Computed values

Al₅GaP₅As (P1) by HSE06 -> formation energy -0.7 eV per atom
Mg2NbPd3 (P4/mmm), (110) surface, 4.1 Å film by LDA -> density of states within about 0.2 eV of the Fermi level 0.805 states/eV per atom
LaTa₂Ir₂ (I4/mmm), nickel-on-iridium substitution (Ni(Ir)), doped with 25% nickel by HSE06 -> density of states within about 0.4 eV of the Fermi level 0.524 states/eV per atom
molybdenum diphosphide (Cmc2₁), titanium-on-molybdenum substitution (Ti(Mo)), substitution level 1/12 by r²SCAN+SOC (remark: doubtful: it includes the strain energy of another functional's geometry) -> substitution energy -0.6 eV
Ag4Al3 (Immm) by MACE-MPA-0 (machine-learned potential) -> formation energy -0.1 eV per atom
ZrTi₄N₅ (I4/m) by GGA-PBEsol -> density of states within about 0.4 eV of the Fermi level 0.425 states/eV per atom
FrLiHgSe₂ (I-4m2), chlorine-on-selenium substitution (Cl(Se)), substitution level 1/10 by HSE06 (remark: doubtful: it includes the strain energy of another functional's geometry) -> substitution energy 0.2 eV
Pb₇S₅Se₂(100) slab (P-1), film 8.2 angstroms in thickness by SevenNet-l3i5 (machine-learned potential) -> surface energy 0.3 J/m²
Sn5SSe4 (C2/m), (110) surface, 7.9 Å film by GGA-PBEsol (remark: doubtful: the cell, or its vacuum, may be too small for this result) -> surface energy 0.4 J/m²
Sc₄NS (C2/m), chlorine-on-nitrogen substitution (Cl(N)), substitution level 1/6 by r²SCAN -> lattice constant a 11.02 Å, lattice constant b 3.420 Å, lattice constant c 6.056 Å, mean distance from the doped site to its 6 nearest neighbours 2.529 Å, change in volume per atom 1.782 %
Sn4GeSSe9 (Cm), sheet, 1 layer by optPBE-vdW (remark: doubtful: it includes the strain energy of another functional's geometry) -> formation energy -0.2 eV per atom
1T-niobium disulphide, antimony-on-niobium substitution (Sb(Nb)), substitution level 1/9 by r²SCAN+D3(BJ) -> density of states within about 0.4 eV of the Fermi level 0.439 states/eV per atom
GaAl₄As₂Sb₃ (P1) by r²SCAN -> lattice constant a 4.223 Å, lattice constant b 5.948 Å, lattice constant c 11.19 Å
Ga₂SiS (I-42d) by PET-OMat-S (machine-learned potential) -> formation energy -0.3 eV per atom
Sr₃CaO₄ (Pm-3m), neutral helium interstitial (Heᵢ), 32 atoms/cell by GGA-PBEsol -> calculated widest gap near the Fermi level 3.266 eV, calculated gap between filled and empty levels 3.266 eV
YAgSn, (10-10) film, about 8 Å thick by vdW-DF-C09 -> work function 4.4 eV
BaMg₆Ag₄ (P-6m2) by GGA-PBEsol -> density of states within about 0.4 eV of the Fermi level 0.537 states/eV per atom
YNiZnSi₂ (I-4m2) by HSE06 -> calculated band gap 0.0 eV
Ca2Pt2GaSn3 (Cm), (010) surface, 10.9 Å film by GGA-PBEsol -> density of states within about 0.2 eV of the Fermi level 0.369 states/eV per atom
Hf₆ZrNbN₈ (Cm), neutral missing nitrogen atom (v(N)) (site 7 of 8), 48-atom simulation cell, with respect to the elemental phases by PET-OMat-S (machine-learned potential) -> formation energy 3.4 eV
Hf5C4N (C2/m), neutral N-on-C antisite (site 2 of 2), 30-atom cell, from the pure elements by SevenNet-l3i5 (machine-learned potential) -> formation energy -1.8 eV
KNaTeBr₆(11-20) slab (P312), film 3.7 angstroms in thickness by LDA -> work function 6.2 eV
Ti₂NbRu₃, (110)-oriented slab, around 9 Å thick, {110} surface in the parent cubic setting, substitutional Al on the outermost Ru sites by GGA-PBEsol -> work function 4.5 eV
lithium orthoniobate(100) slab (I4/mmm), film 6.1 angstroms in thickness by r²SCAN -> electron affinity 4.2 eV
RuPtNiAl3 (P4mm), neutral Ni-on-Pt antisite, 24-atom cell, from the pure elements by HSE06 (remark: doubtful: it includes the strain energy of another functional's geometry) -> formation energy 1.0 eV
HfGeTe, (100) film, about 10 Å thick, with Pb for the outermost Ge by HSE06 -> density of states within about 0.2 eV of the Fermi level 0.231 states/eV per atom
Pt4Sn (Imma) by rMS-RPBEl -> density of states within about 0.2 eV of the Fermi level 0.607 states/eV per atom
PtPd₄Au₄ (I4/mmm) by PET-OMAD-S (machine-learned potential) -> formation energy -0.1 eV per atom
1T-VS2 (P-3m1) by HSE06+D3(BJ) -> density of states within about 0.4 eV of the Fermi level 0.095 states/eV per atom, spin polarisation near the Fermi level 64.32 %, largest spin moment on one atom 1.193 μB
BaPdTe, (110)-oriented slab, about 11 Å thick, orientation given in the ordered crystal's axes, with calcium in place of the outermost barium by HISS -> calculated band gap 1.4 eV
NiAgCu₄Al₂ (R3m) by HSE06 -> density of states within about 0.4 eV of the Fermi level 0.221 states/eV per atom
LaYRh2Ge4 (C2/m), neutral Rh vacancy, 32-atom cell, from the pure elements by r²SCAN -> formation energy 2.5 eV